First-principles data

Crystal & Symmetry & System & Method & Remark & Result \\
\hline
CrMoB8 & C2/m & +3% biaxial strain in the (010) plane & GGA-PBEsol & - & volume 8.2 Å³ per atom \\
K₃Fe₂NiF₉ & P4/mmm & - & PBE+U & - & lattice constant a 4.185 Å; lattice constant c 12.25 Å \\
Sn₃SSeTe & I4mm & ε_biax = +2% in the (100) plane, all other strains zero & GGA-PBEsol & - & energy relative to the unstrained cell 5.741 meV/atom; mean in-plane stress, positive in tension 1.643 GPa \\
TaNb₂C₃ & I4/mmm & - & PET-MAD-S 1.6 (machine-learned potential) & - & volume 11.3 Å³ per atom \\
In₆Sb₅N & P31m & ε_biax = -3.6% in the (0001) plane, all other strains zero & PET-OMAD-S (machine-learned potential) & - & energy relative to the unstrained cell 30.29 meV/atom; mean in-plane stress, positive in tension -4.822 GPa \\
SnGeTe₂ & R-3m & - & GGA-PBE & - & lowest optical phonon at the zone centre (negative if imaginary) -61.31 cm⁻¹ \\
zinc-blende SiGe & - & - & HSE06 hybrid DFT & - & calculated smallest direct gap 2.277 eV \\
Ge₂CO₂ & I-4m2 & +0.5% biaxial strain parallel to (001) & SevenNet-l3i5+D3(BJ) (machine-learned potential) & doubtful: it relaxed to a cell whose proportions differ from the given one's by over 8% & volume 13.4 Å³ per atom \\
LiScN2Cl2 & P21/c & - & GGA-PBE & - & formation energy -1.26 eV per atom \\
Sn₄S₇Se & R3m & +3.6% biaxial strain parallel to (0001) & PW91 & - & mean electron effective mass 0.23 electron masses \\
W₃MoO₁₂ & R-3 & - & PET-OMAD-S (machine-learned potential) & without LO-TO splitting & highest zone-center phonon frequency 995 cm⁻¹ \\
RhCuAl₂ & P4mm & - & GGA-PBEsol & - & volume 13.5 Å³ per atom \\
FeCo₆Pt & P4/mmm & - & GGA-PBEsol & - & volume 11.3 Å³ per atom \\
NbAu & P4/mmm & - & MACE-MPA-0 (machine-learned potential) & - & lowest optical phonon at the zone centre (negative if imaginary) 94.35 cm⁻¹ \\
FeC₂N₂Te₂ & C2/m & - & DFT-LDA & doubtful & mean electron effective mass 0.43 electron masses \\
Ge₂N₂O & Cmc2₁ & uniaxial strain ε = +1.2% along [001] & GGA-PBE & - & calculated band gap 2.51 eV \\
MnGa₂GeO₆ & P-6m2 & - & PET-OMat-S (machine-learned potential) & - & volume 11.5 Å³ per atom \\
Al₂PAs & P3m1 & +1.2% biaxial strain parallel to (0001) & GGA-PBE & - & calculated smallest direct gap 1.681 eV \\
SrCuPt & Imma & - & GGA-PBE & - & density of states within about 0.2 eV of the Fermi level 0.262 states/eV per atom \\
Ba2Ta2O7 & Fd-3m & on the lattice of Sr2Ta2O7 & GGA-PBE & - & mean distance to the nearest neighbour 2.090 Å; mean distance from the Ba site to its 2 nearest neighbours 2.325 Å \\
Al₃P₂As & Pmm2 & sheared by +1.2% between the [001] and [100] axes & GFN1-xTB (tight binding) & - & lowest optical phonon at the zone centre (negative if imaginary) 63.22 cm⁻¹ \\
SrMnO3 & Pm-3m & at 4.5 GPa & rSCAN & - & net magnetic moment 0.61 μB per atom \\
SrPbZr2O6 & Pmm2 & +1.6% biaxial strain in the (010) plane, other dimensions held & DFT-LDA & doubtful & hole mass (harmonic mean over directions) 1.849 m_e \\
LaYGa2O6 & P4/mmm & at 12 GPa & DFT-LDA & - & calculated band gap 3.03 eV \\
La4P2O3 & P-6m2 & - & GGA-PBE & - & formation energy -2.31 eV per atom \\
TaNbO₅ & Pm & +2% biaxial strain parallel to (001) & GGA-PBEsol & - & longest distance from Ta to its first shell of neighbours 2.137 Å; strain normal to the (001) plane -1.231 % \\
Ta2W3 & Fmmm & +1.2% biaxial strain in the (010) plane & GGA-PBEsol & - & density of states within about 0.2 eV of the Fermi level 0.563 states/eV per atom; energy relative to the unstrained cell 5.150 meV/atom; mean in-plane stress, positive in tension 4.265 GPa \\
PbZnGeSe₄ & I-4 & in the PbZnSiSe₄ lattice & GGA-PBEsol & - & calculated smallest direct gap 1.046 eV \\
GeSb₂Te₄ (GST124) & R-3m & uniaxial strain ε = -1% along [1-100] & DFT-LDA & - & volume 28.7 Å³ per atom \\
AlBNAs & P-6m2 & - & r²SCAN+D3(BJ)-ATM & doubtful: it relaxed to a cell whose proportions differ from the given one's by over 8% & formation energy -0.31 eV per atom \\
HgP₄ & P2₁/c & - & r2SCAN meta-GGA & - & formation energy 0.01 eV per atom \\
Fe₆GeAs & R-3m & - & GGA-PBEsol & - & volume 11.1 Å³ per atom \\